Computed values

- Cu6Se (space group R-3m): SevenNet-0 (machine-learned potential) (remark: doubtful: it relaxed to a cell whose proportions differ from the given one's by over 8%) elastic modulus C11 154.2 GPa, elastic modulus C12 106.0 GPa, elastic modulus C13 75.11 GPa, elastic modulus C33 104.1 GPa, elastic modulus C44 3.95 GPa
- Hf3Pt2PdAl3 (space group P-62m): r2SCAN meta-GGA electronic DOS in a window of about ±0.2 eV centered on the Fermi energy 0.259 states/eV per atom
- VNiPd (space group #59): PET-OMat-S (machine-learned potential) lowest ω_opt(Γ) (< 0 if imaginary) 76.34 cm^-1
- Cd2GaBiO6 (space group #146): r2SCAN meta-GGA B0 154 GPa